DFT results

Crystal & Space group & Case & Method & Result \\
\hline
Na$_{2}$CuP & Cmcm, orthorhombic & T = 300 K & r2SCAN & lattice thermal conductivity (a) 2.8 W/(m K); lattice thermal conductivity (b) 2.5 W/(m K); lattice thermal conductivity (c) 3.9 W/(m K) \\
GaSnF$_{5}$ & C2/c, monoclinic & - & HSE06 & electronic permittivity 2.69; refractive index 1.64; birefringence 0.092; reflectance below the gap 0.059; electronic polarisability 8.42 Å³ per formula unit \\
Sr$_{3}$GeN$_{3}$ & R$\bar{3}$, rhombohedral & - & r2SCAN & strongest infrared line 527 cm-1; strongest infrared line's intensity 1808 km/mol; total infrared intensity 6746 km/mol; highest polar longitudinal frequency 609 cm-1 \\
C$_{4}$H$_{6}$CuO$_{5}$ & Pmn2$_{1}$, orthorhombic & - & r²SCAN+rVV10 and HSE06 & largest longitudinal e 0.24 C/m²; largest longitudinal d 5.8 pC/N; largest shear d 10.1 pC/N; size of hydrostatic d 3.3 pC/N; largest longitudinal g 155 mV m/N; largest thickness coupling k2 2.8 % \\
Ba$_{2}$As$_{2}$O$_{5}$ & P2$_{1}$/c, monoclinic & T = 300 K & r2SCAN & frequency below which heat is carried (50%) 40 cm-1; frequency below which heat is carried (90%) 127 cm-1 \\
Ba4Nb2TeO12 & R3m & - & HSE06 & electronic permittivity 4.13; refractive index 2.03; birefringence 0.111; reflectance below the gap 0.116; electronic polarisability 33.5 Å³ per formula unit \\
SiO$_{2}$ & P6$_{2}$22, hexagonal & hole transport & r²SCAN + SOC & Seebeck coefficient at 300 K (doping 1e+18 per cm³) 787 μV/K; Seebeck coefficient at 300 K (doping 1e+19 per cm³) 589 μV/K; Seebeck coefficient at 300 K (doping 1e+20 per cm³) 392 μV/K; Seebeck coefficient at 300 K (doping 1e+21 per cm³) 204 μV/K \\
monoclinic InSe & C2/m & electrons & r²SCAN + SOC & highest power factor over relaxation time (300 K) 21 ×10¹⁰ W/(m K² s); highest power factor over relaxation time (600 K) 63 ×10¹⁰ W/(m K² s); highest power factor over relaxation time (900 K) 110 ×10¹⁰ W/(m K² s) \\
MgZn$_{2}$CrN$_{4}$ & Pmn2$_{1}$, orthorhombic & - & r2SCAN & strongest infrared line 738 cm-1; strongest infrared line's intensity 2565 km/mol; total infrared intensity 9924 km/mol; highest polar longitudinal frequency 869 cm-1 \\
RbCeS2 & R-3m & - & r²SCAN+rVV10 & nearest neighbours (Ce–S) 2.88 Å; nearest neighbours (Rb–S) 3.35 Å \\
BaZnSi & P6$_{3}$/mmc, hexagonal & - & HSE06 + SOC & undoped conductivity over relaxation time (a, 300 K) 93 ×10¹⁸ per Ω m s; undoped conductivity over relaxation time (a, 600 K) 94 ×10¹⁸ per Ω m s; undoped conductivity over relaxation time (a, 900 K) 96 ×10¹⁸ per Ω m s; undoped conductivity over relaxation time (c, 300 K) 28 ×10¹⁸ per Ω m s; undoped conductivity over relaxation time (c, 600 K) 28 ×10¹⁸ per Ω m s; undoped conductivity over relaxation time (c, 900 K) 28 ×10¹⁸ per Ω m s \\
MgAl2SiN4 & I-42m & holes & r²SCAN + SOC & highest power factor over relaxation time (300 K) 35 ×10¹⁰ W/(m K² s); highest power factor over relaxation time (600 K) 47 ×10¹⁰ W/(m K² s); highest power factor over relaxation time (900 K) 51 ×10¹⁰ W/(m K² s) \\